| crystal | symmetry | method | result |
|---|---|---|---|
| RhAl8 | I4/mmm, tetragonal | r2SCAN meta-GGA | absorption of a small sphere in water (400 to 700 nm) 8.7 μm²/μm³; absorption of a small sphere in water (700 to 1350 nm) 2.2 μm²/μm³ |
| CsNaZrCl6 | P-31c | r²SCAN+rVV10 | electron mass (in the ab plane) 13 m_e; electron mass (along c) 19 m_e |
| Na3AgF7 | Cm, monoclinic | r²SCAN shifted to the HSE06 gap | refractive index at long wavelengths 1.99; electronic permittivity 3.97; refractive index at 589 nm 2.08; birefringence at long wavelengths 0.463; birefringence at 589 nm 0.381; onset of direct absorption at 1 per μm 1.22 eV |
| VBe12 | I4/mmm | r²SCAN with spin–orbit coupling | orbital moments (spins along c, V) -0.007 μB; orbital moments (spins along a, V) -0.009 μB |
| Ca2LaN | P4/nmm, tetragonal | r²SCAN+rVV10 | states at the Fermi level per eV per atom of its element (Ca 3d) 0.51; states at the Fermi level per eV per atom of its element (La 5d) 0.65; states at the Fermi level per eV per atom of its element (La 4f) 0.053; states at the Fermi level per eV per atom of its element (N 2p) 0.089 |
| Sc3ZnC | Imma | r2SCAN meta-GGA | mean interband ε2 from 800 to 2500 nm 16 |
| MgRh2Ga4 | P42/mnm, tetragonal | r2SCAN meta-GGA | states at the Fermi level per eV per atom of its element (Rh 4d) 0.36; states at the Fermi level per eV per atom of its element (Ga 4s) 0.057; states at the Fermi level per eV per atom of its element (Ga 4p) 0.29 |
| Hf4MnCu | P4/mmm, tetragonal | r2SCAN meta-GGA | width of hyperbolic range 0.00 eV; mean interband ε2 from 800 to 2500 nm 42 |
| Cr2Pd2C | R-3m, rhombohedral | r2SCAN meta-GGA | formation energy -0.02 eV per atom |
| Pd2Au3 | Cmcm, orthorhombic | r2SCAN meta-GGA | formation energy -0.10 eV per atom |
| TiV5Ru6 | Immm | r2SCAN meta-GGA | net magnetic moment 0.32 μB per atom |
| Rb3Ag2NiCl8 | P-3m1, trigonal | r²SCAN+U+rVV10 | net magnetic moment 0.07 μB per atom |
| Ba2CuMo2F14 | C2/c, monoclinic | r²SCAN+U | electron mass (along b) 21 m_e |
| La12Co6Sb | Im-3, cubic | r2SCAN meta-GGA | plasma frequency 1.92 eV; rms Fermi velocity 2.54 ×10⁵ m/s; resistivity times mean free path 36.3 ×10⁻¹⁶ Ω m²; spin polarisation of current 8 % |
| TiSnGeO6 | P-31c | r2SCAN meta-GGA | hole mass (in the ab plane) 10 m_e; hole mass (along c) 0.93 m_e |
| LaZnAsN | P63mc, hexagonal | r2SCAN meta-GGA | mean Bader basin volume (La) 21.1 Å³; mean Bader basin volume (Zn) 14.7 Å³; mean Bader basin volume (As) 29.3 Å³; mean Bader basin volume (N) 16.6 Å³ |
| SrPd6Al12 | R-3m, rhombohedral | r2SCAN meta-GGA | unscreened plasma energy of free electrons 2.17 eV; least unscreened plasma energy over polarisations 2.05 eV; lowest plasmon 16.34 eV; sunlight absorbed by an opaque piece 39 %; daylight through a 10 nm film 15 %; width of hyperbolic range 0.00 eV |
| indium niobate | C2/m, monoclinic | r2SCAN meta-GGA | quadrupole coupling size (Nb) 17.1 MHz; highest NQR line (Nb) 2.76 MHz |
| rubidium hexafluorobromate(V) | R-3m, rhombohedral | r²SCAN shifted to the HSE06 gap | refractive index at 589 nm (across c) 1.74; refractive index at 589 nm (along c) 1.75 |
| Ca2MgAu9Zn2 | C222 | r2SCAN meta-GGA | states at the Fermi level per eV per atom of its element (Ca 3d) 0.28; states at the Fermi level per eV per atom of its element (Au 5d) 0.047; states at the Fermi level per eV per atom of its element (Zn 3d) 0.005 |
| FrZnGaF6 | Imma, orthorhombic | r2SCAN meta-GGA | mean Bader basin volume (Fr) 40.0 Å³; mean Bader basin volume (Zn) 8.5 Å³; mean Bader basin volume (Ga) 6.4 Å³; mean Bader basin volume (F) 14.0 Å³ |
| InAlN2 | Pna21 | r2SCAN meta-GGA | hole mass (along c) 1.6 m_e; hole mass (along a) 2.4 m_e; hole mass (along b) 2.6 m_e |
| C36H34N2NiO6 | P-1, triclinic | r²SCAN+rVV10 | other spins edge below the valence band top 0.00 eV; other spins edge above the conduction band bottom 0.00 eV |
| BaBe2Ge2O7 | Pmn21, orthorhombic | r2SCAN meta-GGA | electrons per atom (filled shells, Ba 5p) 5.9; band centre from the valence band top (filled shells, Ba 5p) -10.05 eV; electrons per atom (filled shells, Ge 4s) 0.6; band centre from the valence band top (filled shells, Ge 4s) -6.75 eV; electrons per atom (filled shells, Ge 4p) 1.0; band centre from the valence band top (filled shells, Ge 4p) -3.75 eV |